Simulation summary

When Al3Ti4 [P6/mmm] is calculated with MS0, the DOS near E_F (about ±0.2 eV) is 0.513 states/eV per atom.
We ran MS1 on BaHf2LaO5 [P4/mmm] and found that its DOS near E_F (about ±0.2 eV) is 0.152 states/eV per atom.
We ran HSE06 on BiNi5Te2 [I4/mmm] and found that its DOS near E_F (about ±0.2 eV) is 0.390 states/eV per atom.
When CaAgZnSi2 [I-4m2] is calculated with PBEsol, the DOS near E_F (about ±0.2 eV) is 0.203 states/eV per atom.
We ran r2SCAN+rVV10 on In2Ni2Sb [P-3m1] (on the lattice of Au2In2Sb) and found that its DOS near E_F (about ±0.2 eV) is 0.562 states/eV per atom.
When Co4Ni [Immm] is calculated with LDA+SOC, the DOS near E_F (about ±0.2 eV) is 1.195 states/eV per atom, the maximum local spin moment is 1.597 μ_B and the max. abs. orbital moment on a single atom is 0.070 μ_B.
When CuW2 [Fmmm] is calculated with LDA, the DOS near E_F (about ±0.2 eV) is 0.579 states/eV per atom and the mean Fermi velocity ⟨v_F⟩ is 5.832 10⁵ m/s.
We ran PBEsol on Ba2SrCaSb2 [P-4m2] (remark: doubtful: the average over energy may be far from the value at the Fermi level itself, and can even change the other way) and found that its DOS near E_F (about ±0.2 eV) is 1.634 states/eV per atom.
We ran SCAN on fluorite-type CoSi2 and found that its DOS near E_F (about ±0.2 eV) is 0.322 states/eV per atom and its mean Fermi velocity ⟨v_F⟩ is 7.914 10⁵ m/s.
We ran LDA (VWN) on AgPtSc2 [P4/mmm] (remark: doubtful) and found that its DOS near E_F (about ±0.2 eV) is 0.765 states/eV per atom.
When Al2As3In2P [C2/m] (+3.6% biaxial strain in the (001) plane, other dimensions held) is calculated with SOGGA, the DOS near E_F (about ±0.2 eV) is 0.429 states/eV per atom, the elastic strain energy is 27.93 meV per atom and the avg. in-plane stress (+ = tension) is 5.839 GPa.
We ran r2SCAN on L12 TaIr3 [Pm-3m] and found that its DOS near E_F (about ±0.2 eV) is 0.309 states/eV per atom, its mean Fermi velocity ⟨v_F⟩ is 6.701 10⁵ m/s, its directionally averaged bare plasma frequency is 5.364 eV and its directionally averaged resistivity–mean free path product is 13.86 10⁻¹⁶ Ω m².
We ran r2SCAN+rVV10 on AsP2Pb2SbZn2 [C2] and found that its DOS near E_F (about ±0.2 eV) is 0.041 states/eV per atom.
When AlB4Re [P6/mmm] is calculated with PBEsol, the DOS near E_F (about ±0.2 eV) is 0.334 states/eV per atom, the Hill shear modulus is 107.5 GPa, the VRH Young's modulus is 282.7 GPa, the stiffness matrix element C11 is 569.7 GPa, the stiffness matrix element C12 is 198.7 GPa and the stiffness matrix element C13 is 76.34 GPa.
When LiCu2BiS4 [I-42m] (+1.5% biaxial strain in the (001) plane, other dimensions held) is calculated with MS1, the DOS near E_F (about ±0.2 eV) is 0.401 states/eV per atom.
When CaAgAl4Ge2 [R-3m] is calculated with PBEsol, the DOS near E_F (about ±0.2 eV) is 0.172 states/eV per atom, the Hill shear modulus is 41.07 GPa, the VRH Young's modulus is 102.8 GPa, the stiffness matrix element C11 is 137.7 GPa, the stiffness matrix element C12 is 47.99 GPa and the stiffness matrix element C13 is 36.17 GPa.